First-principles data

B3LYP-D4/C-PCM gives the aqueous cleavage of the Si-Si bond of Si(SiH3)(OH)2-SiH3 (a cluster model of silicon) by OH⁻ (3 further explicit waters, etchant at 1 mol/L, associative path) (remark: this method missed its lab check) a G(top) − G(bottom) at 25 °C for the two points that set the ωB97M-V barrier of 57.9 kJ mol⁻¹.